{"formula": "LaAuO3", "sg": "P21/m", "xc": "r2SCAN + spin-orbit coupling", "energy separation of the spin-split valence bands [meV]": 0.00, "α (VB spin splitting) [eV Å]": 0.00, "CB spin splitting [meV]": 0.00, "conduction-band spin-splitting coefficient α [eV Å]": 0.00}
{"formula": "InF2", "sg": "C2/c", "xc": "r2SCAN + spin-orbit coupling", "energy separation of the spin-split valence bands [meV]": 0.00, "α (VB spin splitting) [eV Å]": 0.00, "CB spin splitting [meV]": 0.00, "conduction-band spin-splitting coefficient α [eV Å]": 0.00}
{"formula": "CaZrF6", "sg": "Cmme", "xc": "r2SCAN + spin-orbit coupling", "energy separation of the spin-split valence bands [meV]": 0.00, "α (VB spin splitting) [eV Å]": 0.00, "CB spin splitting [meV]": 0.00, "conduction-band spin-splitting coefficient α [eV Å]": 0.00}
{"formula": "FrNa2F3", "sg": "I4/mmm", "xc": "r2SCAN + spin-orbit coupling", "energy separation of the spin-split valence bands [meV]": 0.00, "α (VB spin splitting) [eV Å]": 0.00, "CB spin splitting [meV]": 0.00, "conduction-band spin-splitting coefficient α [eV Å]": 0.00}
{"formula": "ordered YAgSe1.5S0.5", "sg": "Cm", "xc": "r2SCAN + spin-orbit coupling", "energy separation of the spin-split valence bands [meV]": 0.00, "α (VB spin splitting) [eV Å]": 0.08, "CB spin splitting [meV]": 0.00}
{"formula": "KNiPS4", "sg": "P4_2/mnm", "xc": "r2SCAN + spin-orbit coupling", "energy separation of the spin-split valence bands [meV]": 0.00, "α (VB spin splitting) [eV Å]": 0.00, "CB spin splitting [meV]": 0.00, "conduction-band spin-splitting coefficient α [eV Å]": 0.00}
{"formula": "K2AgSbCl6", "sg": "P-1", "xc": "r2SCAN + spin-orbit coupling", "energy separation of the spin-split valence bands [meV]": 0.00, "α (VB spin splitting) [eV Å]": 0.00, "CB spin splitting [meV]": 0.00, "conduction-band spin-splitting coefficient α [eV Å]": 0.00}
{"formula": "YAg5S4", "sg": "Immm", "xc": "r2SCAN + spin-orbit coupling", "energy separation of the spin-split valence bands [meV]": 0.00, "α (VB spin splitting) [eV Å]": 0.00, "CB spin splitting [meV]": 0.00, "conduction-band spin-splitting coefficient α [eV Å]": 0.00}